Simulation summary

Q: What does phonons at Γ and the response to a field (r2SCAN+rVV10) give for Te5S in C2 (temperature: 300, bands: hse06, carriers: holes, doping: 19)?
A: The total (electronic + ionic) dielectric constant passed to AMSET is 34.7 and the effective energy of the polar optical phonons is 14 meV.

Q: What does phonons at Γ and the response to a field (r2SCAN) give for ordered ZnIn₁.₅Ga₀.₅O₄ in R-3m, no. 166 (temperature: 300, bands: hse06, carriers: electrons, doping: 19)?
A: The total (electronic + ionic) dielectric constant passed to AMSET is 11.3 and the effective energy of the polar optical phonons is 65 meV.

Task: estimate the phonons at Γ and the response to a field (r2SCAN) result for Cu2ZnGeTe4 in Pc (temperature: 600, bands: hse06, carriers: holes, doping: 19).
Answer: total (electronic + ionic) dielectric constant passed to AMSET 14.8 and effective energy of the polar optical phonons 22 meV

Q: What does phonons at Γ and the response to a field (r2SCAN+rVV10) give for InAlSb2 in I-42d (temperature: 300, carriers: electrons, doping: 19)?
A: The total (electronic + ionic) dielectric constant passed to AMSET is 13.8 and the effective energy of the polar optical phonons is 24 meV.

Task: estimate the phonons at Γ and the response to a field (r2SCAN+rVV10) result for Ag₃Sn₅P₆ in I-43m, no. 217 (temperature: 600, bands: hse06, carriers: holes, doping: 19).
Answer: total (electronic + ionic) dielectric constant passed to AMSET 19.4 and effective energy of the polar optical phonons 17 meV

Task: estimate the phonons at Γ and the response to a field (r2SCAN+rVV10) result for Zn2GeTe4 in I-4 (temperature: 600, bands: hse06, carriers: electrons, doping: 19).
Answer: total (electronic + ionic) dielectric constant passed to AMSET 12.9 and effective energy of the polar optical phonons 22 meV

Q: What does phonons at Γ and the response to a field (r2SCAN) give for rutile SnO₂ in P4₂/mnm, no. 136?
A: The total (electronic + ionic) dielectric constant passed to AMSET is 11.2 and the effective energy of the polar optical phonons is 70 meV.

Task: estimate the phonons at Γ and the response to a field (r2SCAN+rVV10) result for GeSbS in Pnna, no. 52 (temperature: 600, bands: hse06, carriers: electrons, doping: 19).
Answer: total (electronic + ionic) dielectric constant passed to AMSET 11.6 and effective energy of the polar optical phonons 18 meV

Task: estimate the phonons at Γ and the response to a field (r2SCAN+rVV10) result for cinnabar-type HgSe in P3₂21, no. 154 (temperature: 600, bands: hse06, carriers: electrons, doping: 19).
Answer: total (electronic + ionic) dielectric constant passed to AMSET 23.0 and effective energy of the polar optical phonons 12 meV

Task: estimate the phonons at Γ and the response to a field (r2SCAN+rVV10) result for As₂S₃ in P6₃, no. 173 (temperature: 600, bands: hse06, carriers: electrons, doping: 21).
Answer: total (electronic + ionic) dielectric constant passed to AMSET 8.2 and effective energy of the polar optical phonons 33 meV

Task: estimate the phonons at Γ and the response to a field (r2SCAN+rVV10) result for ordered PbTe₀.₇₅S₀.₂₅ in R-3m, no. 166 (temperature: 600, bands: hse06, carriers: holes, doping: 19).
Answer: total (electronic + ionic) dielectric constant passed to AMSET 374.2 and effective energy of the polar optical phonons 17 meV

Task: estimate the phonons at Γ and the response to a field (r2SCAN+rVV10) result for Cu₂MgGeTe₄ in I-42m, no. 121.
Answer: total (electronic + ionic) dielectric constant passed to AMSET 13.9 and effective energy of the polar optical phonons 28 meV

Q: What does phonons at Γ and the response to a field (r2SCAN) give for ordered ZnSb₁.₅As₀.₅ in P2₁/c, no. 14 (temperature: 600, bands: hse06, carriers: holes, doping: 19)?
A: The total (electronic + ionic) dielectric constant passed to AMSET is 15.5 and the effective energy of the polar optical phonons is 18 meV.

Task: estimate the phonons at Γ and the response to a field (r2SCAN) result for Ga₂Se₅ in Pnn2, no. 34 (temperature: 900, bands: hse06, carriers: holes, doping: 19).
Answer: total (electronic + ionic) dielectric constant passed to AMSET 11.5 and effective energy of the polar optical phonons 24 meV

Q: What does phonons at Γ and the response to a field (r2SCAN+rVV10) give for CaPb4Se5 in R-3m?
A: The total (electronic + ionic) dielectric constant passed to AMSET is 73.1 and the effective energy of the polar optical phonons is 19 meV.

Task: estimate the phonons at Γ and the response to a field (r2SCAN) result for Cu₃Hg₂Ga₃Ge₄Te₁₆ in P-4, no. 81 (temperature: 600, bands: hse06, carriers: electrons, doping: 19).
Answer: total (electronic + ionic) dielectric constant passed to AMSET 15.4 and effective energy of the polar optical phonons 13 meV